| formula | space group | method | theoretical energy band gap [eV] |
|---|---|---|---|
| LaLuAl2O6 | I-42m | PBEsol0 | 6.03 |